{"formula": "ordered Si0.5Ge2.5N4", "sg": "Pm", "xc": "r2SCAN meta-GGA", "calculated E_g [eV]": 3.01}
{"formula": "indium(I) iodide", "case": "free-standing 2D crystal", "xc": "HSE06@PBE", "calculated E_g [eV]": 2.81}
{"formula": "Sc4InN5", "sg": "I4/m", "xc": "GW (G0W0@PBE)", "calculated E_g [eV]": 1.95}
{"formula": "Ge3Sn3N8", "sg": "Pm", "case": "+1% uniaxial strain along [001]", "xc": "DFT (PBE)", "calculated E_g [eV]": 0.52}
{"formula": "LaSnAlTiO6", "sg": "F-43m", "case": "-2.4% strain applied along the [001] axis", "xc": "HSE06 hybrid DFT", "calculated E_g [eV]": 2.78}
{"formula": "YInAlN3", "sg": "C2/m", "xc": "DFT (PBEsol)", "calculated E_g [eV]": 1.50}
{"formula": "ordered Si0.25Ge0.75", "sg": "P3m1", "xc": "HSE06 hybrid DFT", "calculated E_g [eV]": 0.71}
{"formula": "SnSi6C7", "sg": "R3m", "case": "8 GPa", "xc": "GFN1-xTB (tight binding)", "calculated E_g [eV]": 1.79}
{"formula": "ordered Si0.75Ge0.25O2", "sg": "Pmmm", "xc": "r²SCAN+rVV10", "calculated E_g [eV]": 4.86}
{"formula": "ZrSSe", "case": "free-standing 2D crystal, isotropic in-plane strain of +3%", "xc": "HSE06@PBE", "calculated E_g [eV]": 2.10}
{"formula": "ordered ZrGe0.5Si0.5O4", "sg": "P3", "case": "-1.5% strain applied along the [11-20] axis", "xc": "HSE06@PBE", "calculated E_g [eV]": 6.29}
{"formula": "ordered AlP0.5As0.5", "sg": "R3m", "case": "+2.4% (0001) biaxial strain", "xc": "HSE06@PBE", "calculated E_g [eV]": 2.03}
{"formula": "zirconia", "sg": "P42/nmc", "xc": "r²SCANh", "calculated E_g [eV]": 5.49, "expt.": "band gap = 5.8 eV (tetragonal)"}
{"formula": "sinoite (disilicon dinitride oxide)", "case": "-3.6% (010) biaxial strain, out-of-plane dimension fixed", "xc": "HSE06@PBE", "calculated E_g [eV]": 7.17}
{"formula": "Ga2AlP3", "sg": "P3m1", "case": "[11-20], [1-100] shear strain component = +2.4%", "xc": "HSE06@PBE", "calculated E_g [eV]": 2.17}
{"formula": "ordered Si0.5Ge0.5", "sg": "Cm", "xc": "DFT (PBEsol)", "calculated E_g [eV]": 0.19, "expt.": "Si0.5Ge0.5 (alloy, amorphous): optical gap = 1.45 eV (film, hydrogenated a-Si,Ge:H, about 50 at.% Ge, glow discharge, Tauc plot)"}
{"formula": "LuB3O6", "sg": "C2", "xc": "DFT (PBEsol)", "calculated E_g [eV]": 5.04}
{"formula": "strontium stannate", "sg": "Pm-3m", "case": "lattice parameters set to BaSnO3 values", "xc": "HSE06@PBE", "calculated E_g [eV]": 1.93, "expt.": "unstrained SrSnO3 (Pnma): band gap = 3.93 eV"}
{"formula": "HfTi2IrSi4", "sg": "Pm", "xc": "LAK", "calculated E_g [eV]": 0.00}
{"formula": "tungsten trioxide", "sg": "P4/nmm", "case": "-3% (001) biaxial strain", "xc": "HSE06@PBE", "calculated E_g [eV]": 2.21, "expt.": "unstrained WO3 (P21/c): band gap = 2.7 eV (indirect)"}
{"formula": "α-zinc phosphide", "xc": "DFT (PBE)", "calculated E_g [eV]": 0.31, "expt.": "band gap = 1.5 eV (300 K, direct)"}
{"formula": "Ga5BN4P2", "sg": "P3m1", "case": "lattice parameters set to Ga5BN4As2 values", "xc": "optB88-vdW", "calculated E_g [eV]": 0.00}
{"formula": "HfSi5N8", "sg": "I-4", "case": "lattice parameters set to HfGe5N8 values", "xc": "HSE06@PBE", "calculated E_g [eV]": 3.66}
{"formula": "CoNi3SiGe3", "sg": "Pm", "case": "[100], [010] shear strain component = +6.75%", "xc": "DFT (PBE)", "calculated E_g [eV]": 0.00}